DFT results

Q: What does PBE give for SmMn12C6 (space group R-3m)?
A: The formation energy is -0.07 eV per atom.

Q: What does HSE06@PBE give for GaAlN2 (space group P3m1)?
A: The calculated band gap is 3.93 eV.

Q: What does LDA give for In4NPAs2 (space group R3m) (-4.5% [0001] uniaxial strain)?
A: The density of states within about 0.2 eV of the Fermi level is 0.077 states/eV per atom, the energy relative to the unstrained cell is 16.41 meV/atom and the uniaxial stress, positive in tension is -4.824 GPa.

Task: estimate the r²SCAN result for BaPtSb (space group P-6m2).
Answer: formation energy -1.09 eV per atom

Q: What does PBE give for HfZrSnO6 (space group P3m1) (at 2.5 GPa)?
A: The calculated smallest direct gap is 3.070 eV.

Task: estimate the PBE+D3(BJ) result for ordered WS1.75Se0.25 (space group Pm) (biaxially strained by -0.8% in the (001) plane).
Answer: longest distance from W to its first shell of neighbours 2.527 Å and strain normal to the (001) plane 0.276 %

Task: estimate the PET-MAD-S 1.6 (machine-learned potential) result for NbAl5 (space group P6_322) (uniaxial [0001] strain of +1.6%, laterally clamped) (remark: without LO-TO splitting).
Answer: highest zone-center phonon 343 cm⁻¹

Task: estimate the HSE06@PBE result for LaLuAl2O6 (space group P-3m1) (+2.25% biaxial strain in (11-20), no Poisson relaxation).
Answer: calculated band gap 4.87 eV

Task: estimate the r2SCAN+D3(BJ) result for MgPb (space group P4/mmm) (biaxially strained by +2.4% in the (001) plane) (remark: doubtful).
Answer: energy relative to the unstrained cell 6.425 meV/atom

Q: What does PET-MAD-S 1.6 (machine-learned potential) give for Au7Ag (space group Pmmm) (+1.5% [001] uniaxial strain)?
A: The volume is 17.8 Å³ per atom.

Task: estimate the MACE-MPA-0 (machine-learned potential) result for CuCo2Ge2 (space group Pmma) (+1.6% biaxial strain in the (100) plane, other dimensions held).
Answer: energy relative to the unstrained cell 7.570 meV/atom and mean in-plane stress, positive in tension 5.604 GPa

Q: What does PBEsol give for Ti3Co3Ge2Si (space group P-62m) (biaxially strained by -0.5% in the (0001) plane)?
A: The magnetic moment is 0.00 μB per atom.